Computed values

According to HSE06+D3, a 2D sheet of rhombohedral TiSnPtS₆ [R3, No. 146] (4 layers) has a cleaving energy of 0.26 J m⁻². According to LDA, a sheet of CaS2C2O6F6 [R-3] (1 layer) has a cleaving energy of 0.24 J m⁻². According to r²SCAN+D3(BJ), a 2D sheet of stibnite diantimony trisulfide [Pnma, No. 62] (1 layer) has a cleaving energy of 0.47 J m⁻². At the r²SCAN+D3(BJ)-ATM level, a 2D sheet of monoclinic ordered In₀.₈₇₅Ga₀.₁₂₅Se [Cm, No. 8] (1 layer) shows a cleaving energy of 0.22 J m⁻². At the rVV10 level, a 2D sheet of monoclinic Sb₃AsSe₆ [P2₁/m, No. 11] (2 layers) shows a cleaving energy of 0.63 J m⁻². At the r²SCAN+D3(BJ) level, a 2D sheet of monoclinic ordered Hf₀.₂₅Zr₀.₂₅Ti₀.₅S₂ [C2/m, No. 12] (2 layers) shows a cleaving energy of 0.40 J m⁻². At the LDA level, a 2D sheet of orthorhombic Sn₃CuO₄ [Amm2, No. 38] (2 layers) shows a cleaving energy of 0.43 J m⁻². At the PET-OMat-S+D3(BJ) (machine-learned potential) level, a 2D sheet of monoclinic GaS (gallium monosulfide) [C2/m, No. 12] (1 layer) shows a cleaving energy of 0.28 J m⁻².